First-principles data

Compound; Case; Functional; Remark; Initial-state O 1s binding-energy shift (relative to its element's mean in the defect-free film) [eV]; Initial-state O 1s binding-energy shift (relative to the same atom without the defect) [eV]
a-InZnO (In:Zn = 1:5); "O atom (bonded to 1 In and 3 Zn; 2.96 Å from the defect) at an O vacancy holding one H (charge +1; as H on metal; the missing O was bonded to 4 Zn; nearest metals Zn at 1.9 Å, Zn at 2.0 Å, Zn at 2.0 Å, Zn at 2.6 Å and In at 3.0 Å)"; r2SCAN; "not checked against measurements; a learned potential made the glass; without the cell's charged background, about 0.2 eV higher per unit of positive charge; with the core hole its sign may differ"; -0.04; -0.01
amorphous mixed oxide of indium, gallium and zinc in the atomic proportions 5:1:3; "O atom (bonded to 2 In and 1 Ga; 2.71 Å from the defect) at an O vacancy holding one H (charge -1; as H on metal; the missing O was bonded to 3 In and 1 Zn; nearest metals In at 1.6 Å, In at 2.0 Å, Zn at 2.1 Å, In at 2.7 Å and In at 3.4 Å)"; r2SCAN; "not checked against measurements; a learned potential made the glass; it may ionize in a larger cell; metals trap two of the electrons, and in HSE06 such forms are almost never as stable as charge +1; without the cell's charged background, about 0.2 eV higher per unit of positive charge; with the core hole its sign may differ"; -0.36; -0.19
amorphous form of Ga2O3; "O atom (neighbours Ga at 1.82 Å (which has 4 O), Ga at 1.84 Å (5 O), Ga at 2.34 Å (4 O); 2.8 Å from the defect) at an O vacancy (charge 0; the missing O was bonded to 3 Ga; nearest metals Ga at 1.7 Å, Ga at 1.7 Å, Ga at 2.1 Å, Ga at 3.1 Å and Ga at 3.2 Å)"; r2SCAN; "not checked against measurements; a learned potential made the glass; with the core hole its sign may differ"; -0.52; -0.47
a-InGaO (In:Ga = 2:1); "O atom (bonded to 1 In and 2 Ga; 2.93 Å from the defect) at an O vacancy holding one H (charge +1; as H on metal; the missing O was bonded to 2 In and 2 Ga; nearest metals In at 1.9 Å, Ga at 2.0 Å, In at 2.1 Å, Ga at 2.9 Å and Ga at 3.6 Å)"; r2SCAN; "not checked against measurements; a learned potential made the glass; includes a lasting rearrangement of the glass; without the cell's charged background, about 0.2 eV higher per unit of positive charge; with the core hole its sign may differ"; 0.06; -0.01
a-GaZnO (Ga:Zn = 5:1); "O atom (bonded to 2 Ga and 1 Zn; to 3 Ga and 1 Zn without the defect; 3.11 Å from the defect) at an O vacancy holding one H (charge +1; as H on metal; the missing O was bonded to 3 Ga; nearest metals Ga at 1.8 Å, Ga at 2.3 Å, Ga at 3.1 Å, Zn at 3.1 Å and Ga at 3.5 Å)"; r2SCAN; "not checked against measurements; a learned potential made the glass; without the cell's charged background, about 0.2 eV higher per unit of positive charge; with the core hole its sign may differ"; -0.19; -0.03
a-GaZnO (Ga:Zn = 2:1); "O atom (bonded to 2 Ga and 1 Zn; to 2 Ga and 2 Zn without the defect; 2.86 Å from the defect) at an O vacancy (charge +2; the missing O was bonded to 2 Ga and 1 Zn; nearest metals Ga at 2.0 Å, Ga at 2.3 Å, Zn at 2.5 Å, Ga at 3.1 Å and Ga at 3.4 Å)"; r2SCAN; "not checked against measurements; a learned potential made the glass; includes a lasting rearrangement of the glass; without the cell's charged background, about 0.2 eV higher per unit of positive charge; with the core hole its sign may differ"; -0.22; 0.21
a-GaZnO (Ga:Zn = 1:5); "O atom (of a hydroxyl; neighbours Ga at 1.87 Å (which has 4 O), Zn at 2.16 Å (5 O); H at 0.971 Å; 0.97 Å from the defect) at interstitial H (charge -1; as a hydroxyl; nearest metals Ga at 2.3 Å, Zn at 2.6 Å, Zn at 2.7 Å, Ga at 2.7 Å and Ga at 3.4 Å)"; r2SCAN; "not checked against measurements; a learned potential made the glass; metals trap two of the electrons, and in HSE06 such forms are almost never as stable as charge +1; without the cell's charged background, about 0.2 eV higher per unit of positive charge; with the core hole its sign may differ"; 0.14; -0.15
amorphous Ga-Zn oxide (Ga:Zn = 1:1); "O atom (bonded to 2 Ga and 1 Zn; 2.98 Å from the defect) at interstitial H (charge -1; as a hydroxyl; nearest metals Zn at 2.2 Å, Ga at 2.5 Å, Zn at 2.5 Å, Zn at 2.7 Å and Ga at 3.0 Å)"; r2SCAN; "not checked against measurements; a learned potential made the glass; metals trap two of the electrons; without the cell's charged background, about 0.2 eV higher per unit of positive charge; with the core hole its sign may differ"; -0.14; -0.12
a-InZnO (In:Zn = 5:1); "O atom (bonded to 3 In and 1 Zn; 2.66 Å from the defect) at an O vacancy (charge +2; the missing O was bonded to 3 In; nearest metals In at 2.2 Å, In at 2.4 Å, In at 2.7 Å, Zn at 2.9 Å and In at 3.4 Å)"; r2SCAN; "not checked against measurements; a learned potential made the glass; without the cell's charged background, about 0.2 eV higher per unit of positive charge; with the core hole its sign may differ"; 0.41; 0.37
a-InZnO (In:Zn = 1:3); "O atom (bonded to 1 In and 3 Zn; 3.38 Å from the defect) at an O vacancy holding one H (charge +1; as H on metal; the missing O was bonded to 1 In and 3 Zn; nearest metals Zn at 1.8 Å, Zn at 2.0 Å, In at 2.4 Å, Zn at 2.5 Å and Zn at 3.0 Å)"; r2SCAN; "not checked against measurements; a learned potential made the glass; without the cell's charged background, about 0.2 eV higher per unit of positive charge; with the core hole its sign may differ"; 0.50; 0.30
a-GaZnO (Ga:Zn = 1:2); "O atom (bonded to 5 Zn; to 4 Zn without the defect; 3.20 Å from the defect) at interstitial H (charge +1; as a hydroxyl; nearest metals Zn at 2.4 Å, Zn at 2.5 Å, Ga at 2.6 Å, Zn at 2.7 Å and Ga at 3.4 Å)"; r2SCAN; "not checked against measurements; a learned potential made the glass; includes a lasting rearrangement of the glass; without the cell's charged background, about 0.2 eV higher per unit of positive charge; with the core hole its sign may differ"; 0.56; 0.32
amorphous mixed oxide of indium, gallium and zinc in the atomic proportions 2:1:1; "O atom (bonded to 3 In and 1 Ga; 2.41 Å from the defect) at an O vacancy holding one H (charge -1; as H on metal; the missing O was bonded to 1 In, 1 Ga and 1 Zn; nearest metals Ga at 1.5 Å, In at 1.9 Å, Zn at 2.4 Å, Ga at 3.4 Å and Ga at 3.6 Å)"; r2SCAN; "not checked against measurements; a learned potential made the glass; it may ionize in a larger cell; metals trap two of the electrons, and in HSE06 such forms are almost never as stable as charge +1; without the cell's charged background, about 0.2 eV higher per unit of positive charge; with the core hole its sign may differ"; 0.29; -0.17